Calculated properties

| crystal | system | functional | remark | ²H quadrupole coupling C_Q (eQV_zz/h) [MHz] | quadrupolar asymmetry parameter η_Q |
|---|---|---|---|---|---|
| non-crystalline InGaZnO4 formed by cooling at 270 kelvin per picosecond | H atom (of a hydroxyl; nearest O at 0.983 and 1.79 Å; its O has Ga at 1.87 Å (which has 4 O), In at 2.26 Å (6 O)) at interstitial H (charge +1; as a hydroxyl; nearest metals Ga at 2.4 Å, Ga at 2.6 Å, In at 2.7 Å, In at 2.8 Å and Ga at 2.9 Å) | LAK on r2SCAN geometries | such values missed their lab check, which had only other elements; a learned potential made the glass | 0.233 | 0.07 |